InGaZnO4 in a low-density amorphous state at 5.53 g/cm³, Zn atom (neighbours O at 1.84, 1.90 and 2.02 Å; nearest metal Zn at 2.88 Å; 2.37 Å from the defect) at an O vacancy (charge +2; the missing O was bonded to 1 In, 1 Ga and 1 Zn; nearest metals Zn at 2.4 Å, In at 2.5 Å, Ga at 2.7 Å, Zn at 3.0 Å and In at 3.2 Å); r²SCAN ΔSCF (remark: not checked against measurements; a learned potential made the glass; without the cell's charged background, about 0.2 eV higher per unit of positive charge); core-level Zn 2p binding-energy shift (relative to its element's mean in the defect-free film) 1.13 eV